First-principles data

formula	case	functional	remark	result
pristine Ru(0001)	Al atom (bonded to 3 C, and to 3 Ru of the surface) of intact adsorbed AlMe3, surface coverage 0.99 nm⁻²	PBEsol ΔSCF on r2SCAN+rVV10 geometries	not checked against measurements; at best metastable, as a reacted form is lower	core-level Al 2p3/2 binding-energy shift (relative to Al bonded to 3 C in gaseous AlMe3, after adding the adsorbate-free surface's work function) -1.59 eV
bare alpha-Al<sub>2</sub>O<sub>3</sub> (0001)	surface Al atom (bonded to 3 O, and to C of the adsorbate; 0.4 Å above the adsorbate-free surface's top heavy atom) beside intact adsorbed hexafluorobutadiene, surface coverage 0.73 nm⁻²	PBEsol ΔSCF on r2SCAN+rVV10 geometries	its lab check passed, but had no case like this	Al 2p3/2 chemical shift referenced to the substrate's own Al 2p3/2 line -0.93 eV
bare RuAl(110)	surface Al atom (bonded to 6 Ru and 2 Al, and to F of the adsorbate; level with the adsorbate-free surface's top heavy atom; one of 2 alike) beside reacted MoF6 (split into F5Mo (on Al and Ru) and F (on Al and Ru)), coverage 1.00 per nm²	PBEsol ΔSCF on r2SCAN+rVV10 geometries	its lab check passed, but had no case like this; other products may be lower	Al 2p3/2 chemical shift referenced to the substrate's own Al 2p3/2 line 0.73 eV
clean NiAl(110) surface	surface Al atom (bonded to 6 Ni and 4 Al, and to N of the adsorbate; 0.1 Å above the adsorbate-free surface's top heavy atom; one of 2 alike) beside intact adsorbed NH, surface coverage 1.08 nm⁻²	PBEsol ΔSCF on r2SCAN+rVV10 geometries	its lab check passed, but had no case like this	Al 2p3/2 chemical shift referenced to the substrate's own Al 2p3/2 line 0.17 eV
(10-10) surface of AlN with one NH<sub>2</sub> group bound to each outermost aluminum atom and one hydrogen atom to each outermost nitrogen atom	surface Al atom (bonded to 4 N; 2.7 Å below the surface's top heavy atom; one of 6 alike)	HSE06 ΔSCF on r2SCAN+rVV10 geometries	its lab check passed, but had no case like this	Al 2p3/2 chemical shift referenced to the substrate's own Al 2p3/2 line 0.15 eV
α-cristobalite SiO2(101) with 2.4 OSiMe3 and 2.4 OH per nm²	Al atom (bonded to O and 2 C, and to O of the surface) of intact adsorbed AlMe2(OiPr), coverage 0.61 per nm²	r2SCAN ΔSCF on r2SCAN+rVV10 geometries	not checked against measurements; one of several forms of this termination	Al 2p3/2 core-level shift relative to Al bonded to O and 2 C in gas-phase AlMe2(OiPr) -1.88 eV; initial-state part of the Al 2p3/2 shift (relative to Al bonded to O and 2 C in gaseous AlMe2(OiPr)) -0.93 eV; final-state (screening) part of the Al 2p3/2 shift (relative to Al bonded to O and 2 C in gaseous AlMe2(OiPr)) -0.95 eV
amorphous Si3N4 with 4.3 NH2 and 4.3 NH per nm²	Al atom (bonded to 3 C, and to N of the surface) of intact adsorbed AlEt3, coverage 0.86 per nm²	HSE06 ΔSCF on r2SCAN+rVV10 geometries	not checked against measurements; one small patch, and a learned potential made the glass; the surface is metastable, as it has a lower form	ΔE<sub>B</sub>(Al 2p3/2) vs. gas-phase Al(C2H5)3 (Al bonded to 3 C) -3.23 eV